DFT results

1. near-interface Si dangling bond with one Ge and two Si back-bonds at SiO2-covered Si0.5Ge0.5(001) strained to Si, 0.8 Å into the Si0.5Ge0.5 from interface 2, total charge +1, reaction: Si-H + H in a bond of the channel → bare Si + H2: r²SCAN (remark: one path at one site in one model; the reactants have a lower arrangement; the same calculation in HSE06 missed its lab check) forward activation energy 0.80 eV, EFS − EIS 0.38 eV
2. regular Si-N bond adjacent to the Si4O5N2/Si(001) interface, 0.9 Å into the Si from interface 1, total charge 0, reaction: Si-N + H2O → Si-OH + H-N: HISS (remark: one path at one site in one model; the bonds that change differ from those named; not checked against measurements) forward activation energy 3.98 eV, reverse activation energy 2.54 eV, EFS − EIS 1.43 eV